HSEsol gives WSe2 (space group P-6m2) (at 0.5 GPa) a theoretical band gap of 1.52 eV. As measured, WSe2 (P63/mmc) has a band gap of 1.2 eV (n-type).
GGA-PBEsol predicts that AgBaScSe₃ (space group P2₁/m) (+1.6% equibiaxial strain in (001)) has a theoretical band gap of 0.58 eV.
GGA-PBEsol predicts that B4P3As (space group R3m) has a heat of formation of -0.33 eV atom⁻¹.
optB88-vdW gives Ir₆TaW (space group P-6m2) (remark: doubtful: it includes the strain energy of another functional's geometry) a heat of formation of -0.53 eV atom⁻¹.
SOGGA11-X predicts that HgZn7S6Se2 (space group P3m1) has a theoretical band gap of 3.93 eV.
HSE06 predicts that Au₄Li (space group Immm) has a near-Fermi-level density of states (DOS, window half-width ≈ 0.2 eV) of 0.247 states/eV per atom.
rVV10 predicts that C₃H₆N₈O₆ (space group P-1) (remark: doubtful) has a direction-averaged hole mass mh (harmonic mean) of 5.322 m0.
PET-OMat-S (machine-learned potential) gives Mg₆S₄SeTe (space group Cm) a Voigt–Reuss–Hill shear modulus of 16.94 GPa, a Young's modulus (Voigt–Reuss–Hill average) of 45.48 GPa, a ν_VRH of 0.343, a polycrystalline P-wave velocity of 5.196 km s⁻¹, a S-wave velocity of the polycrystalline material of 2.542 km s⁻¹ and a Debye characteristic temperature from elastic data of 289.3 K.